{"formula": "monoclinic AlNbO₄", "xc": "r2SCANh", "volume per atom [Å3/atom]": 11.7}
{"formula": "Li₄BaP₂", "sg": "R3̄m", "xc": "DFT-r2SCAN", "volume per atom [Å3/atom]": 19.2}
{"formula": "NaAg₂AsSe₄", "sg": "I4̄2m", "xc": "DFT-HSE06", "calculated VBM–CBM gap [eV]": 1.32}
{"formula": "Cu₇Ge", "sg": "Fm3̄m", "xc": "DFT-r2SCAN", "volume per atom [Å3/atom]": 11.9}
{"formula": "Sc7P3", "sg": "P63mc", "case": "(21-30) surface", "xc": "r2SCAN+rVV10", "surface formation energy [J/m^2]": 1.61}
{"formula": "Sn₂O(PO₄)₂", "sg": "C2/m", "xc": "DFT-r2SCAN", "high-frequency dielectric constant ε_∞ (r2SCAN)": 3.03}
{"formula": "ScHf₂N₃", "sg": "C2/m", "xc": "r2SCAN, for the best-conducting or the mean polarisation", "lowest plasmon energy for the electric field along the most conductive direction or averaged over directions [eV]": 2.84}
{"formula": "YHf₂N₃", "sg": "P3̄m1", "xc": "DFT-PBEsol", "e-ph-limited resistivity at 300 K, minimised over current direction [μΩ-cm]": 12.54, "resistivity anisotropy ρ_max/ρ_min": 1.01, "resistivity due to phonon scattering at 77 K, calculated with Ziman's formula [μΩ-cm]": 1.22, "temperature coefficient of the phonon-limited resistivity at 300 K [% per K]": 0.444, "τ_Drude(300 K) [fs]": 8.2, "Drude plasma frequency ω_p from PBEsol [eV]": 6.88}
{"formula": "PtGe₂", "sg": "Pnnm", "xc": "DFT-PBEsol", "ρ [g cm⁻³]": 10.80, "formation energy ΔE_cp relative to the most competing phases [meV atom⁻¹]": -11, "DOS at the Fermi level [per eV per atom]": 0.34}
{"formula": "chalcopyrite AgAlSe₂", "sg": "I4̄2d", "xc": "HSEsol", "remark": "without LO-TO splitting", "highest optical phonon frequency at Γ [cm^-1]": 369}
{"formula": "CaRhAl", "sg": "Pnma", "xc": "DFT-r2SCAN", "magnetic moment [μ_B/atom]": 0.00}
{"formula": "ZnSnF4", "sg": "Cmc21", "xc": "r2SCAN+rVV10", "ρ [g cm⁻³]": 5.17, "formation energy ΔE_cp relative to the most competing phases [meV atom⁻¹]": 21, "E_coh per atom [eV/atom]": 3.96}